DFT results

compound	space group	theory	result
Cs2NiIrO6	P-3m1	r2SCAN+U	ab-plane effective electron mass 11 m₀
monoclinic K₃CaAs₂O₈	C2/m, No. 12	r2SCAN	electron effective mass at 5° from [101] 1.9 m₀; electron mass parallel to the b-axis 14 m₀; electron effective mass at 23° from [10−1] 17 m₀
monoclinic Ti₂La₂O₅Se₂	C2/m, No. 12	r2SCAN	electron mass parallel to the b-axis 0.84 m₀; a-axis electron effective mass 0.93 m₀; me* (⊥ ab) 18 m₀
trigonal IrRbSe₂	P-3m1, No. 164	r2SCAN+rVV10	ab-plane effective electron mass 0.33 m₀; effective electron mass in the c direction 0.61 m₀
C17H14Cl2N2O2	P-1	r2SCAN+rVV10	electron effective mass at 5° from [10−1] 1.4 m₀; me* (23° from [100]) 4.1 m₀; electron effective mass at 3° from the normal to the ac plane 46 m₀
trigonal ZnYLiP₂	P3m1, No. 156	r2SCAN	ab-plane effective electron mass 0.38 m₀; effective electron mass in the c direction 1.2 m₀
triclinic YPSe₂S₂	P-1, No. 2	r2SCAN+rVV10	electron effective mass me* (9° off the b-axis) 0.48 m₀; me* at 14° from the (100) plane normal 0.81 m₀; electron effective mass at 13° from the normal to the ab plane 7.0 m₀
orthorhombic AgLiGeO₃	Pnma, No. 62	r2SCAN	effective electron mass in the c direction 0.27 m₀; electron mass parallel to the b-axis 0.51 m₀; a-axis electron effective mass 0.61 m₀
trigonal Mg₂RaAs₂	P-3m1, No. 164	r2SCAN+rVV10	ab-plane effective electron mass 0.30 m₀; effective electron mass in the c direction 1.3 m₀
orthorhombic NaAl(CO₃)(OH)₂	Imma, No. 74	r2SCAN	electron mass parallel to the b-axis 0.55 m₀; a-axis electron effective mass 0.59 m₀; effective electron mass in the c direction 0.59 m₀
monoclinic YHo₂Rb₃S₆	C2/m, No. 12	r2SCAN+rVV10	a-axis electron effective mass 0.49 m₀; electron mass parallel to the b-axis 0.49 m₀; me* (⊥ ab) 0.67 m₀
HgThV2O8	I-4m2	r2SCAN	ab-plane effective electron mass 2.1 m₀; effective electron mass in the c direction 0.99 m₀